At the hybrid DFT (HSE06) level, L12 FePd3 (space group Pm-3m) (+4.5% biaxial strain parallel to (110)) shows a softest optical mode frequency at q = 0 (negative if unstable) of 82.21 cm-1. According to Stillinger-Weber (force field), ordered HgSe0.5Te0.5 (space group P3m1) (+1.5% [1-100] uniaxial strain) has a softest optical mode frequency at q = 0 (negative if unstable) of 27.76 cm-1. At the hybrid DFT (HSE06) level, AlNi2 (space group I4/mmm) shows a softest optical mode frequency at q = 0 (negative if unstable) of 195.4 cm-1. According to DFT (PBEsol), Zr2Co2Au (space group Immm) has a softest optical mode frequency at q = 0 (negative if unstable) of 96.71 cm-1. At the hybrid DFT (HSE06) level, AcCuSO6 (space group P312) shows a softest optical mode frequency at q = 0 (negative if unstable) of 111.5 cm-1. At the GFN1-xTB (tight binding) level, Si5CGe4 (space group I-4m2) shows a softest optical mode frequency at q = 0 (negative if unstable) of 68.83 cm-1. At the hybrid DFT (HSE06) level, GaBAs2 (space group R3m) shows a softest optical mode frequency at q = 0 (negative if unstable) of 92.22 cm-1. At the DFT (r2SCAN) level, Y2O2Te (space group I4/mmm) (+0.8% biaxial strain parallel to (110)) shows a softest optical mode frequency at q = 0 (negative if unstable) of 58.28 cm-1. According to DFT (r2SCAN), KTaN2 (space group I-42d) has a softest optical mode frequency at q = 0 (negative if unstable) of 80.45 cm-1, a mean clamped-ion dielectric constant of 5.119, a mean long-wavelength refractive index of 2.263 and an extraordinary minus ordinary refractive index of 0.049. According to DFT (r2SCAN), ordered Sn0.375Si0.125Ge0.5 (space group Amm2) has a softest optical mode frequency at q = 0 (negative if unstable) of 45.36 cm-1. According to HSEsol, VMoIrRh (space group Pmmm) has a softest optical mode frequency at q = 0 (negative if unstable) of 118.4 cm-1. According to rev-vdW-DF2, HfSnS4 (space group P3m1) (+4.5% uniaxial strain along [1-100]) has a softest optical mode frequency at q = 0 (negative if unstable) of 18.37 cm-1. At the DFT (PBEsol) level, BaPbTe2 (space group R3m) shows a softest optical mode frequency at q = 0 (negative if unstable) of 49.61 cm-1. According to rev-vdW-DF2, half-Heusler ScRhTe (+2.25% biaxial strain parallel to (001)) has a softest optical mode frequency at q = 0 (negative if unstable) of 158.4 cm-1. According to DFT (PBEsol), CsRbLiRhBr6 (space group P3m1) (+1.5% biaxial strain parallel to (11-20)) has a softest optical mode frequency at q = 0 (negative if unstable) of 32.91 cm-1, a mean clamped-ion dielectric constant of 3.712 and a mean long-wavelength refractive index of 1.927. According to hybrid DFT (HSE06), SrPdCu4 (space group P-6m2) has a softest optical mode frequency at q = 0 (negative if unstable) of 73.68 cm-1. At the r²SCAN+rVV10 level, TlCuSe (space group P4/nmm) shows a softest optical mode frequency at q = 0 (negative if unstable) of 21.25 cm-1. According to DFT (r2SCAN), TlScCdF6 (space group P312) (in the unit cell of CsScCdF6) has a softest optical mode frequency at q = 0 (negative if unstable) of 20.66 cm-1. At the hybrid DFT (HSE06) level, In2Al2NP3 (space group Amm2) shows a softest optical mode frequency at q = 0 (negative if unstable) of 55.48 cm-1. At the DFT (PBEsol) level, RbHgAlF6 (space group P312) (on the lattice of RbHgGaF6) shows a softest optical mode frequency at q = 0 (negative if unstable) of 59.01 cm-1. At the DFT (PBEsol) level, Cd3Hg3Se2S4 (space group Cm) shows a softest optical mode frequency at q = 0 (negative if unstable) of 25.76 cm-1. At the SevenNet-0 (machine-learned potential) level, Hf3Co (space group P4/mmm) (remark: doubtful: it relaxed to a cell whose proportions differ from the given one's by over 8%) shows a softest optical mode frequency at q = 0 (negative if unstable) of 55.99 cm-1. At the hybrid DFT (HSE06) level, NaLiTeO4 (space group I-4) (under uniaxial strain of +2.4% in the [110] direction, other dimensions fixed) shows a softest optical mode frequency at q = 0 (negative if unstable) of 140.4 cm-1. At the DFT (PBEsol) level, CsScSe2 (space group P-3m1) shows a softest optical mode frequency at q = 0 (negative if unstable) of 52.52 cm-1, a mean clamped-ion dielectric constant of 6.913 and a mean long-wavelength refractive index of 2.629.